Simulation summary

GGA-PBE run on Li16Nb2N8O (space group R-3), neutral native N interstitial (N_{i}), 27-atom supercell, referenced to the pure elements finished: defect formation energy = 2.0 eV
GGA-PBE run on La4MgOS6 (space group P63mc), neutral S vacancy (V_{S}) (5-fold site), 24-atom supercell, referenced to the pure elements finished: defect formation energy = 3.9 eV
GGA-PBE run on HfNiSi (space group I-4m2), neutral native Ni interstitial (Ni_{i}), biaxially strained by -0.75% in the (001) plane (ordered-cell indices), supercell of 24 atoms, chemical potentials of the pure elements finished: defect formation energy = 0.7 eV
AM05 run on Ge3Si5 (space group Amm2), neutral Cu interstitial defect (Cu_{i}), in-plane biaxial strain of +1%, (100) orientation (pseudocubic {110}), 32-atom simulation cell, Ge-rich growth conditions (remark: doubtful: it includes the strain energy of another functional's geometry) finished: defect formation energy = 1.3 eV
r²SCAN run on CoNiSi4 (space group P4/mmm), neutral Ni vacancy (V_{Ni}), referenced to the elemental phases, 24 atoms per supercell, biaxial ε∥ = -2% in (001) (remark: doubtful: it includes the strain energy of another functional's geometry) finished: defect formation energy = 2.9 eV
GGA-PBE run on PtPdSi2 (space group Pmn21), neutral Si-on-Pt antisite (Si_{Pt}), biaxially strained by +1.6% in the (001) plane (ordered-cell indices), supercell of 32 atoms, chemical potentials of the pure elements (remark: doubtful: it includes the strain energy of another functional's geometry) finished: defect formation energy = 3.1 eV
MACE-MPA-0 (machine-learned potential) run on HfTa2C3 (space group P-3m1), neutral Hf vacancy, 24-atom cell, from the pure elements finished: defect formation energy = 5.9 eV
LDA run on Hf2CoAuSn2 (space group R3m), neutral Hf vacancy (V_{Hf}) (4-fold site), 24-atom supercell, referenced to the pure elements (remark: doubtful: it includes the strain energy of another functional's geometry) finished: defect formation energy = 3.9 eV
PET-OMat-S (machine-learned potential) run on HfZrW4 (space group F-43m), neutral W vacancy, 24-atom cell, from the pure elements finished: defect formation energy = 3.5 eV
MACE-MPA-0 (machine-learned potential) run on SnSTe (space group P3m1), neutral H interstitial defect (H_{i}), 24-atom supercell, referenced to the pure elements (remark: doubtful: it includes the strain energy of another functional's geometry) finished: defect formation energy = 0.4 eV
BLYP run on SnGe5Si2 (space group P3m1), neutral Ge vacancy (V_{Ge}) (next to 3 Si and 1 Sn), 32-atom supercell, referenced to the pure elements finished: defect formation energy = 1.4 eV
PW91 run on AlGaH6 (space group Imma), neutral H vacancy (next to 1 Al and 1 Ga), 32-atom cell, from the pure elements (remark: doubtful: it includes the strain energy of another functional's geometry) finished: defect formation energy = 0.8 eV
GGA-PBEsol run on TaW2Mo2C5 (space group P3m1), neutral H interstitial, 40-atom cell, from the pure elements finished: defect formation energy = -0.1 eV
PET-OMat-S (machine-learned potential) run on In2GaAlO6 (space group P-6m2), neutral native Ga interstitial (Ga_{i}), 30-atom supercell, referenced to the pure elements finished: defect formation energy = 4.0 eV
PET-OMat-S (machine-learned potential) run on CdZn5S3Se3 (space group P3m1), neutral Zn vacancy (V_{Zn}) (site 3 of 5), 36-atom supercell, referenced to the pure elements finished: defect formation energy = 3.6 eV
r²SCAN run on NaCl-type ScC, neutral Sc vacancy (V_{Sc}), 54-atom host supercell, Sc-rich regime finished: defect formation energy = 8.1 eV